Simulation summary

PtBiSn6 in R-3, rhombohedral; DFT-PBEsol (remark: without LO-TO splitting); ω_max(Γ) 161 cm^-1
Pd2GeSi in P21, on the lattice of Ni2GeSi; vdW-DF3-opt1; density of states N(E) averaged over approximately E_F ± 0.2 eV 0.259 states/eV per atom
C7H3F2As in P21/m; r2SCAN+D3(BJ) (remark: doubtful); hole eff. mass (directional harmonic avg.) 2.816 mₑ
Sb2B3N5 in I-4m2, tetragonal; hybrid DFT (HSE06); calculated energy band gap 0.0 eV
CeIrAl4Si2 in P4/mmm; DFT-PBEsol; volume per atom 18 Å^3/atom
Cd3BeTe4 in R3m, rhombohedral; DFT (r2SCAN); electron effective mass m* 0.12 mₑ
Zn7CuO8 in P4/mmm, tetragonal; DFT-PBEsol; density of states N(E) averaged over approximately E_F ± 0.4 eV 0.133 states/eV per atom; electron spin polarization in an energy window around E_F -11.56 %; highest spin magnetic moment among all atomic sites 0.277 μ_B
SrSn2NiF8 in P2/m, monoclinic, at the lattice parameters of SrCo2NiF8; HISS; hole eff. mass (directional harmonic avg.) 1.199 mₑ; highest spin magnetic moment among all atomic sites 1.769 μ_B
Ir5Pt3Ni2 in Cm, monoclinic, Cm configuration, 55% heteroatomic pairs; DFT (r2SCAN); density of states N(E) averaged over approximately E_F ± 0.2 eV 1.208 states/eV per atom; E_rel (reference: Cm ordering, 52% unlike pairs) 27.54 meV per atom
Lu4FeCd3 in P4/mmm, tetragonal; PET-OMat-S (machine-learned potential) (remark: doubtful: it relaxed to a cell whose proportions differ from the given one's by over 8%); bulk modulus B_0 58 GPa
VNiGe in P-6m2, hexagonal; DFT (r2SCAN); crystal density 7.976 g/cm^3; ⟨d_NN⟩ 2.438 Å; lattice parameter along the a axis 4.008 Å; cell length c 2.727 Å; shortest distance between nickel and a neighbouring atom 2.314 Å
Na2HF in P4/mmm, tetragonal; r2SCANh; calculated energy band gap 4.9 eV
Y2C3N6 in C2/m, monoclinic, biaxially strained by -2.4% in the (001) plane; hybrid DFT (HSE06); calculated E_g^dir 3.726 eV
TiVS4 in P-3m1, trigonal; rVV10; lowest ω_opt(Γ) (< 0 if imaginary) -57.28 cm^-1
Ta2MoO8 in Cmm2, orthorhombic; DFT (r2SCAN); hole eff. mass (directional harmonic avg.) 2.374 mₑ
LiAgAlInS4 in I-4; PET-OMat-S (machine-learned potential); Voigt–Reuss–Hill shear modulus 18.48 GPa; aggregate Young's modulus Y (VRH) 49.04 GPa; elastic tensor component C11 62.48 GPa; elastic tensor component C12 37.24 GPa; elastic tensor component C13 40.71 GPa; elastic tensor component C33 62.42 GPa